Simulation summary

* bare Co(0001) surface, C atom (in C3H7ClSi; bonded to 3 H and C) of reacted Si(nPr)Cl3 (split into C3H7ClSi (on Co) and 2 × Cl (on Co)), coverage 1.19 × 10¹⁴ cm⁻²: r²SCAN on r²SCAN+rVV10 geometries (remark: other products may be lower) net Bader charge of the carbon atom in the ground state -0.02 e
* bare Ir(111) surface, C atom (in C14H17Ru; bonded to H, 2 C and Ru; one of 7 alike) of the adsorbed product of the step Ru(EtCp)2 → C14H17Ru* + H* (Ru(EtCp)2 dissociates at a C-H bond of an ethyl's CH3), coverage 0.98 × 10¹⁴ cm⁻²: r²SCAN on r²SCAN+rVV10 geometries (remark: the product may have lower forms; a charge-transfer final state, so the main line may lie higher) Bader charge of C with the core hole (hole charge included) -1.21 e, adsorbate Bader electron gain in the core-hole state (overstates charge transfer) 0.59
* hydroxylated m-HfO2(-111) with terminal and bridging OH coverages of 2.3 and 2.3 nm⁻², C atom (in C2H7HfO3; bonded to 3 H and O; one of 2 alike) of the adsorbed product of the step O-Hf(OMe)3* + H2O → O-Hf(OH)(OMe)2* + MeOH (earlier: Hf(OMe)4 monomer binds at O-H and loses OMe as MeOH), coverage 0.76 × 10¹⁴ cm⁻²: r²SCAN on r²SCAN+rVV10 geometries (remark: the product may have lower forms) net Bader charge of the carbon atom in the ground state 0.45 e, Bader charge of C with the core hole (hole charge included) -0.61 e, adsorbate Bader electron gain in the core-hole state (overstates charge transfer) 0.17, max–min spread in initial-state C 1s chemical shifts among like atoms 0.26 eV
* am-InGaZnO4 with a surface OH concentration of 6.9 per nm², C atom (bonded to 3 H and Al; one of 2 alike) of intact adsorbed AlMe2(OiPr), coverage 0.86 × 10¹⁴ cm⁻²: r²SCAN on r²SCAN+rVV10 geometries (remark: one small patch, and a learned potential made the glass; the surface is metastable, as it has a lower form; a bond of the surface opens) net Bader charge of the carbon atom in the ground state -0.58 e, Bader charge of C with the core hole (hole charge included) -1.34 e, adsorbate Bader electron gain in the core-hole state (overstates charge transfer) 0.10, max–min spread in initial-state C 1s chemical shifts among like atoms 0.32 eV
* Si(100)-(2×1), with one Cl on each dimer atom, C atom (in C4H10Al; bonded to 3 H and C; one of 2 alike) of reacted AlEt3 (split into C4H10AlCl (with Cl from the slab, with no bond to the surface) and C2H5 (on Si)), coverage 0.85 per nm²: r²SCAN on r²SCAN+rVV10 geometries (remark: other products may be lower) net Bader charge of the carbon atom in the ground state -0.01 e, Bader charge of C with the core hole (hole charge included) -1.11 e, adsorbate Bader electron gain in the core-hole state (overstates charge transfer) 0.10
* hydroxylated α-Al2O3(0001), with 15.3 bridging OH per nm², C atom (in a molecule with no bond to the surface; bonded to H and 2 O) of intact adsorbed HCOOH, coverage 0.73 per nm²: r²SCAN on r²SCAN+rVV10 geometries (remark: less sure, as electrons probably drifted into a level that the hole pulls down) Bader charge of C with the core hole (hole charge included) 0.51 e, adsorbate Bader electron gain in the core-hole state (overstates charge transfer) 0.23
* bare Al(111), C atom (bonded to 3 H and N; one of 2 alike) of intact adsorbed SiMe3(NMe2), coverage 0.91 per nm²: r²SCAN on r²SCAN+rVV10 geometries (remark: the hole is probably overscreened in this small cell) Bader charge of C with the core hole (hole charge included) -0.84 e, adsorbate Bader electron gain in the core-hole state (overstates charge transfer) 0.38
* gaseous tetraisopropoxozirconium (Zr(OiPr)4), C atom (bonded to H, O and 2 C; one of 4 alike), isolated molecule: r²SCAN on r²SCAN+rVV10 geometries net Bader charge of the carbon atom in the ground state 0.60 e, Bader charge of C with the core hole (hole charge included) -0.51 e, max–min spread in initial-state C 1s chemical shifts among like atoms 0.10 eV
* (0001) face of ruthenium with 25% of its hcp hollows filled by oxygen in a 2×2 superstructure, C atom (bonded to 2 H and 2 C; one of 2 alike) of intact adsorbed BuSH, coverage 0.99 × 10¹⁴ cm⁻²: r²SCAN on r²SCAN+rVV10 geometries (remark: the hole is probably overscreened in this small cell) Bader charge of C with the core hole (hole charge included) -1.08 e, adsorbate Bader electron gain in the core-hole state (overstates charge transfer) 0.34
* bare Rh(111), C atom (in CO; bonded to O, and to 3 Rh of the surface) of the adsorbed product of the step CoCp(CO)2 → Co(C5H5)(CO)* + CO*, coverage 1.01 per nm²: r²SCAN on r²SCAN+rVV10 geometries (remark: the product may have lower forms) net Bader charge of the carbon atom in the ground state 0.76 e, Bader charge of C with the core hole (hole charge included) 0.05 e, adsorbate Bader electron gain in the core-hole state (overstates charge transfer) 1.17
* bare NiAl(110) surface, C atom (bonded to H and 2 C, and to Ni of the surface) of intact adsorbed hexafluoroacetylacetone (enol), coverage 1.08 × 10¹⁴ cm⁻²: r²SCAN on r²SCAN+rVV10 geometries net Bader charge of the carbon atom in the ground state -0.13 e, Bader charge of C with the core hole (hole charge included) -1.19 e, adsorbate Bader electron gain in the core-hole state (overstates charge transfer) 0.83
* gaseous tetramethoxygermane (Ge(OMe)4), C atom (bonded to 3 H and O; one of 4 alike), isolated gas-phase molecule: r²SCAN on r²SCAN+rVV10 geometries net Bader charge of the carbon atom in the ground state 0.51 e, Bader charge of C with the core hole (hole charge included) -0.56 e
* bare W(110) surface, C atom (bonded to H and 2 O, and to W of the surface) of intact adsorbed HCOOH, coverage 0.88 × 10¹⁴ cm⁻²: r²SCAN on r²SCAN+rVV10 geometries net Bader charge of the carbon atom in the ground state 0.58 e, Bader charge of C with the core hole (hole charge included) -0.15 e, adsorbate Bader electron gain in the core-hole state (overstates charge transfer) 0.67
* Ti (P6_3/mmc), interstitial carbon (C_i) diffusion, highest TS for 2D diffusion in the (001) plane, C coordination: 6 Ti: r2SCAN Bader charge on C -2.18 e, C Bader volume 14.0 Å3
* am-SiO2 with a surface OH concentration of 4.1 per nm², C atom (in C7H8OSi; bonded to 3 H and O) of the adsorbed product of the step O-H* + O-SiPh(OMe)2* → (O)2SiPh(OMe)* + MeOH (earlier: SiPh(OMe)3 binds at O-H and loses OMe as MeOH), coverage 0.69 × 10¹⁴ cm⁻²: r²SCAN on r²SCAN+rVV10 geometries (remark: one small patch, and a learned potential made the glass; the surface is metastable, as it has a lower form; the product may have lower forms) net Bader charge of the carbon atom in the ground state 0.52 e, Bader charge of C with the core hole (hole charge included) -0.61 e, adsorbate Bader electron gain in the core-hole state (overstates charge transfer) 0.09
* gaseous dicobalt hexacarbonyl tert-butylacetylene (CCTBA), C atom (bonded to 3 H and C; one of 3 alike), isolated gas-phase molecule: r²SCAN on r²SCAN+rVV10 geometries net Bader charge of the carbon atom in the ground state 0.01 e, Bader charge of C with the core hole (hole charge included) -1.12 e, max–min spread in initial-state C 1s chemical shifts among like atoms 0.16 eV
* gaseous tetrakis(ethylmethylamido)titanium (Ti(NEtMe)4), C atom (bonded to 3 H and N; one of 4 alike), isolated gas-phase molecule: r²SCAN on r²SCAN+rVV10 geometries net Bader charge of the carbon atom in the ground state 0.41 e, Bader charge of C with the core hole (hole charge included) -0.72 e, max–min spread in initial-state C 1s chemical shifts among like atoms 0.22 eV
* O-terminated TiN(111) (1 ML of O on the sites of the next N layer, with H on one third of the O atoms), C atom (in C6H16N, which has no bond to the surface; bonded to 3 H and C; one of 3 alike) of reacted NEt3 (turned into C6H16N (with H from the slab, with no bond to the surface)), coverage 1.08 × 10¹⁴ cm⁻²: r²SCAN on r²SCAN+rVV10 geometries (remark: an idealized termination; other products may be lower) net Bader charge of the carbon atom in the ground state -0.03 e
* hydroxyl-covered hexagonal La2O3(0001) bearing 10.0 OH groups per square nanometer, C atom (in C6H16HfN2; bonded to 2 H, N and C; one of 2 alike) of the adsorbed product of the step O-H* + O-Hf(NEtMe)3* → (O)2Hf(NEtMe)2* + HNEtMe (earlier: Hf(NEtMe)4 binds at O-H and loses NEtMe as HNEtMe), coverage 0.83 × 10¹⁴ cm⁻²: r²SCAN on r²SCAN+rVV10 geometries (remark: one of several forms of this termination; the surface is metastable, as it has a lower form; the product may have lower forms; a little less sure, as it converged slowly) Bader charge of C with the core hole (hole charge included) -0.73 e, adsorbate Bader electron gain in the core-hole state (overstates charge transfer) 0.14
* bare Mo(110), C atom (in C4H12N2Sn; bonded to 3 H and N; one of 4 alike) of reacted Sn(NMe2)4 (split into C4H12N2Sn (on Mo) and 2 × C2H6N (on Mo)), coverage 0.89 per nm²: r²SCAN on r²SCAN+rVV10 geometries (remark: other products may be lower; the hole is probably overscreened in this small cell; a charge-transfer final state, so the main line may lie higher) Bader charge of C with the core hole (hole charge included) -0.75 e, adsorbate Bader electron gain in the core-hole state (overstates charge transfer) 0.78
* bare GaAs(110) surface, C atom (bonded to H and 2 C) of intact adsorbed acetylacetone (enol), coverage 0.74 × 10¹⁴ cm⁻²: r²SCAN on r²SCAN+rVV10 geometries net Bader charge of the carbon atom in the ground state 0.15 e
* adsorbate-free cubic-phase TaN(100) with structural distortion, C atom (bonded to 3 H and C; one of 2 alike) of intact adsorbed iPrOH, coverage 0.65 × 10¹⁴ cm⁻²: r²SCAN on r²SCAN+rVV10 geometries (remark: the thin slab distorts; the surface is metastable, as it has a lower form) net Bader charge of the carbon atom in the ground state 0.04 e, max–min spread in initial-state C 1s chemical shifts among like atoms 0.24 eV
* pristine CoSi2(111) terminated by a complete Si–Co–Si triple layer, C atom (in CH3; bonded to 3 H, and to Si of the surface) of reacted AlHMe2 (split into CH3Al (on Co and Si), H (on Co and Si) and CH3 (on Si)), coverage 0.91 × 10¹⁴ cm⁻²: r²SCAN on r²SCAN+rVV10 geometries (remark: other products may be lower) net Bader charge of the carbon atom in the ground state -0.72 e, Bader charge of C with the core hole (hole charge included) -1.37 e, adsorbate Bader electron gain in the core-hole state (overstates charge transfer) 0.42
* gaseous trimethoxoaluminium (Al(OMe)3), C atom (bonded to 3 H and O; one of 3 alike), isolated gas-phase molecule: r²SCAN on r²SCAN+rVV10 geometries net Bader charge of the carbon atom in the ground state 0.53 e, Bader charge of C with the core hole (hole charge included) -0.54 e